Computed values

Task: estimate the G0W0 from r2SCAN result for tetragonal KSrN4 (I4_1/amd, No. 141) (start: r²SCAN).
Answer: G_0W_0(r²SCAN) QP spectral weight Z at the Fermi energy 0.517, G0W0/r2SCAN relative band narrowing at E_F 13 % and occupied bandwidth from G₀W₀ on top of r²SCAN 1.74 eV

Q: What does G0W0 from r2SCAN give for cubic Sc3PbC (Pm-3m, No. 221) (start: r²SCAN)?
A: The G_0W_0(r²SCAN) QP spectral weight Z at the Fermi energy is 0.66, the G0W0/r2SCAN relative band narrowing at E_F is 0.00 % and the occupied bandwidth from G₀W₀ on top of r²SCAN is 5.02 eV.